When Al(CH3CH(CH2)CH3)3 adsorbed on Al/Ni-terminated NiAl(110) precovered with 1.8 dmap per nm² (1.64 nm² cell, dmap: 1-dimethylamino-2-propoxide) is calculated with rev-vdW-DF2, the q_Bader(ads) is -0.04 e, the work function change upon adsorption, ΔΦ is 0.09 eV and the highest harmonic vibrational frequency of the adsorbate is 2997 cm-1. When gaseous AlCl(PH3) (name: chloro(phosphine)aluminium) is calculated with binary-encounter-Bethe (BEB) theory on G0W0 levels//ωB97X-D3(BJ) (remark: not checked against measurements), the ionization rate constant Kiz for Maxwellian electrons at Te = 2 eV is 7.2e-16 m³/s, the ionization rate constant Kiz for Maxwellian electrons at Te = 3 eV is 4.8e-15 m³/s, the ionization rate constant Kiz for Maxwellian electrons at Te = 5 eV is 2.6e-14 m³/s and the ionization rate constant Kiz for Maxwellian electrons at Te = 10 eV is 1.1e-13 m³/s. When the V_Si-As_Si complex in 4H-carborundum (hexagonal and quasi-cubic Si sites, net spin 1 μB at charge -2 and 0 μB at charge -3, metastable configuration at charge -2) is calculated with HISS (remark: such barriers missed their lab check, and real ones can be far lower), the classical electron capture barrier at charge -2 from the configuration coordinate diagram is 0.01 eV and the electron capture barrier from Marcus theory (initial charge state -2) is 0.01 eV. When the Sc_Zr-C_O complex in baddeleyite (zirconium oxide) (charge 0, spin 1/2, on the O site with 3 Zr at a mean 2.09 Å, about C1 symmetry, nucleus: O with 3 Zr at 2.15 to 2.25 Å and 1 Sc at 2.21 Å, 2.66 Å from the atom with the most spin) is calculated with HSE06 hybrid DFT (remark: this charge is never the stable one), the ¹⁷O HFC principal value Aii (lowest in magnitude) is -14.5 MHz, the ¹⁷O A-tensor eigenvalue of intermediate magnitude is -14.8 MHz, the ¹⁷O principal hyperfine coupling constant (largest in magnitude) is -33.4 MHz and the A_iso^core(¹⁷O) is 4.70 MHz. When the gas-phase formation of SiCl₂F₂ and HCl from SiCl₃F and HF by protonolysis is calculated with transition-state theory with Eckart tunneling on PW6B95-D3(BJ)//ωB97X-D3(BJ) (remark: the same calculation in ωB97M-V missed its lab check on rates), the log₁₀[k∞(100 °C)/(cm³ molec⁻¹ s⁻¹)] is -29.2, the log₁₀[k∞(200 °C)/(cm³ molec⁻¹ s⁻¹)] is -25.8, the log₁₀[k∞(300 °C)/(cm³ molec⁻¹ s⁻¹)] is -23.5 and the log₁₀[k∞(400 °C)/(cm³ molec⁻¹ s⁻¹)] is -21.9. When a slab model of the antipolar orthorhombic Pbca ZrO₂ (001) surface (free-standing, 6 cation layers) (indices referred to a 10.1 × 5.3 × 5.1 Å cell, clean surfaces, 2 Gd substituting for Zr and 1 O vacancy per 53 Å² surface cell, dopants in the second cation layer from the surface) is calculated with r2SCAN+rVV10 (remark: this method missed its lab check; the doped film is only metastable with the dopants in the middle; includes a rearrangement of a face with the dopants in the middle), the segregation energy relative to the film center (negative if favorable) is -0.609 eV per Gd. When the aqueous cleavage of the Si-N bond of Si(CH3)(NH2)2-NHSiH3 (a cluster model of SiCN) by HF2⁻ with NH4⁺ (3 further explicit waters, etchant at 1 mol/L, its parts already together, associative path) is calculated with LC-ωPBE-D3(BJ)/SMD//B3LYP-D4 (remark: this method missed its lab check), the Gibbs free energy of the third intermediate (adduct) relative to the separated reactants at 25 °C is -31.7 kJ mol⁻¹, the Gibbs free energy change at 25 °C from the separated reactants to transition state 4 (H-transfer step) is -12.0 kJ mol⁻¹, the ΔG for forming the fourth intermediate, an adduct, from the isolated reactants at 25 °C is -12.0 kJ mol⁻¹, the Gibbs energy of the hydrogen-transfer transition state TS5 referenced to infinitely separated reactants at 25 °C is 3.1 kJ mol⁻¹, the relative free energy ΔG of the adduct IM5 at 25 °C (separated reactants taken as zero) is 0.8 kJ mol⁻¹ and the G_rel of the 6th TS (Si–N bond scission, T = 25 °C, zero at separated reactants) is 6.3 kJ mol⁻¹. We ran DFT-LDA on Pca2_1 HfO₂:(Al,Y) with 3.12% Al and 3.12% Y on the cation sublattice and 1.56% charge-compensating V_O on the O sublattice (zero stress, one Hf₃₀AlYO₆₃ SQS supercell, coherent switching, oxygen moving across the cation planes, Pbcm pathway) (remark: the same calculation in r2SCAN+rVV10 missed its lab check; real films switch at far lower fields) and found that its intrinsic Ec from the steepest slope of the path (forward) is 16.4 MV/cm and its Ec (intrinsic, max. path slope, backward) is 16.3 MV/cm.